DFT results

PBEsol gives Zn2AlIn in P4/mmm, tetragonal a ΔE_f of 0.10 eV per atom.

PBEsol gives Al3Ni in P-1, triclinic a V/N of 13.9 Å³ per atom.

r2SCAN predicts that Bi2GaO4F in C2/m has a ΔE_f of -1.66 eV per atom.

r2SCAN gives Bi2SeS in R3m, rhombohedral (remark: without LO-TO splitting) a highest Γ-point phonon frequency of 153 cm^-1.

WC predicts that Sr2AsBr in R-3m, rhombohedral has a C13 of 21.32 GPa, a C33 of 43.10 GPa, a C44 of 21.60 GPa, a Hill-averaged Poisson ratio of 0.245, a polycrystalline longitudinal elastic wave velocity v_l of 3.723 km/s and an aggregate shear-wave velocity V_S of 2.163 km/s.

PET-OMAD-S (machine-learned potential) predicts that La2SrSe4 in Fd-3m, cubic (remark: without LO-TO splitting) has a highest Γ-point phonon frequency of 167 cm^-1.

r2SCAN gives MoIr5 in Cmmm a V/N of 14.4 Å³ per atom.

r2SCAN+rVV10 predicts that W4Se5Te3 in P3m1, trigonal (+3% axial strain along [1-100] at fixed cross-section) has a calculated minimum direct band gap of 0.390 eV.